Sr-Cd-Zn-Ag compound SrCd6ZnAg3 in Amm2 | PET-OMat-S (machine-learned potential) | atomic volume 23.0 Å^3/atom
Hf-Zr-Tl-Ga compound Hf2ZrTl6Ga3 in Fmmm | r²SCAN | atomic volume 21.7 Å^3/atom
TiNi4Cu3 in I4/mmm | EAM (force field) | atomic volume 11.9 Å^3/atom
Ni-Cu-Al compound Ni3CuAl3 in R3m | EAM (force field) (remark: doubtful: it relaxed to a cell whose proportions differ from the given one's by over 8%) | atomic volume 13.4 Å^3/atom
MnCoPt4Ni8 in P-1 | MACE-MPA-0 (machine-learned potential) | atomic volume 12.7 Å^3/atom
Co-Pd-Pt-Ni compound Co2PdPtNi5 in Cm | EAM (force field) | atomic volume 11.7 Å^3/atom
Sr-Au-In compound SrAuIn in Pnma | r²SCAN | atomic volume 26.3 Å^3/atom
ordered Bi2S0.5Te2.5 in Cm | r2SCAN+D3(BJ) | atomic volume 33.6 Å^3/atom
vanadium tin oxide (VSnO4) in Cmmm | GGA-PBEsol | atomic volume 10.9 Å^3/atom
Sc6Ag5Sn in Immm | r²SCAN | atomic volume 20.4 Å^3/atom
In2Al3P4Sb in Cm | GGA-PBEsol | atomic volume 23.8 Å^3/atom
Sn2SiSe3S in Cm | HSE | atomic volume 31.2 Å^3/atom